Simulation summary

ωB97M-V//PBE0-D3(BJ) predicts that the gas-phase reaction Zn(C2H5)(hfac) → ZnH(hfac) + C2H4 (hfac: hexafluoroacetylacetonate) (remark: this method missed its lab check) has a reaction enthalpy at 298 K of 99.3 kJ/mol.

r²SCAN-D4//PBE0-D3(BJ) predicts that the gas-phase reaction Ti(OtBu)4 + H2O → Ti(OH)(OtBu)3 + tBuOH (remark: not checked against measurements) has a reaction enthalpy at 298 K of 17.7 kJ/mol.

ωB97M(2)//PBE0-D3(BJ) predicts that the gas-phase reaction RuI3 + NH3 → RuI2(NH2) + HI (remark: not checked against measurements) has a reaction enthalpy at 298 K of 76.0 kJ/mol.

PBE0-D3(BJ) gives the gas-phase reaction CH3C(CH2)NC(CH3)NC(CH3)CH3 → CH3C(CH2)NCCH3 + CH3C(CH3)N (remark: not checked against measurements) a reaction enthalpy at 298 K of 325.9 kJ/mol and a reaction entropy at 298 K and 1 bar of 195 J/(mol K).

optB88-vdW//PBE0-D3(BJ) predicts that the gas-phase reaction Zn(N(CH3)2)(C2H5) → ZnH(N(CH3)2) + C2H4 (remark: not checked against measurements) has a reaction enthalpy at 298 K of 94.2 kJ/mol.

r²SCAN-D4//PBE0-D3(BJ) predicts that the gas-phase reaction Ru(EtCp)Me(CO)2 + NH3 → RuMe(NH2)(CO)2 + EtCpH (remark: not checked against measurements) has a reaction enthalpy at 298 K of 192.2 kJ/mol.

r²SCAN-D4//PBE0-D3(BJ) gives the gas-phase reaction Cu(P(CH3)3)Cp → CuCp + P(CH3)3 (remark: not checked against measurements) a reaction enthalpy at 298 K of 255.0 kJ/mol.

ωB97M-V//PBE0-D3(BJ) predicts that the gas-phase reaction Zn(dmap)2 + H2O → Zn(OH)(dmap) + Hdmap (dmap: 1-dimethylamino-2-propoxo) (remark: not checked against measurements) has a reaction enthalpy at 298 K of 48.8 kJ/mol, a Gibbs energy of reaction at 298 K and 1 bar of 31 kJ/mol, a Gibbs energy of reaction at 500 K and 1 bar of 17 kJ/mol and a Gibbs energy of reaction at 700 K and 1 bar of 4 kJ/mol.

rev-vdW-DF2//PBE0-D3(BJ) gives the gas-phase reaction vtms → Si(CH2)(CH3)(CHCH2) + CH4 (vtms: vinyltrimethylsilane, SiC5H12) (remark: not checked against measurements) a reaction enthalpy at 298 K of 185.0 kJ/mol.

r²SCAN-D4//ωB97X-D3(BJ) gives Al(C2H5)3 + N2H4 → Al(NH2NH)(C2H5)2 + C2H6 (gas-phase protonolysis) a reaction enthalpy at 298 K of -120.1 kJ/mol.

PBE0-D3(BJ) predicts that the gas-phase reaction CH3CH2OH → C2H4 + H2O (remark: not checked against measurements) has a reaction enthalpy at 298 K of 64.4 kJ/mol and a reaction entropy at 298 K and 1 bar of 137 J/(mol K).

CCSD(T)//ωB97X-D3(BJ) predicts that the gas-phase ligand exchange TiBr4 + AlCl3 → TiBr3Cl + AlBrCl2 (remark: not checked against measurements) has a reaction enthalpy at 298 K of 4.5 kJ/mol.